Computed values

Calculations on La4SnTe2S in Imma, no. 74 with HSE06 yield a computed band gap with spin-orbit coupling of 0.00 eV.
With HSE06, we obtain for Mg4PbSi in P4/mmm, no. 123 a computed band gap with spin-orbit coupling of 0.00 eV.